bond scission of adsorbed CH₃C(C)CH₂ that gives CH₃C(C)CH* and H* on nickel (111)
functional: rev-vdW-DF2
remark: not checked against measurements
ΔEr (each adsorbed species calculated separately): -0.08 eV

chlorine-covered germanium (001) 2×1 surface, reaction SiH3(g) + Cl* → SiH3Cl(g) (abstraction by a radical) at a surface Ge atom, in-plane supercell area 2.56 nm²
functional: HSE06-D3(BJ)//r2SCAN+rVV10
remark: not checked against measurements
E_rxn (separated products vs. separated reactants): -1.04 eV
E_rxn with the gaseous product still adsorbed, relative to the separated reactants: -1.41 eV
E_des (product): 0.37 eV

bare Mo(110), reaction MoCl5 → MoCl4* + Cl* at a full inhibitor layer of benzotriazole (bound by benzotriazole → C6H5N3*; 2.0 per nm²), less one molecule per cell,, 1.54 nm² cell
functional: rev-vdW-DF2//r2SCAN+rVV10
remark: not checked against measurements; other bonds change too
energy change of reaction from isolated reactants to adsorbed products: -6.74 eV

MoN(CO)₂* → MoN(CO)* + CO* on the Mo/N-terminated β-Mo₂N(001) surface
functional: optB88-vdW//rev-vdW-DF2
remark: this method puts whole depositions too far uphill
ΔEr (each adsorbed species calculated separately): 0.23 eV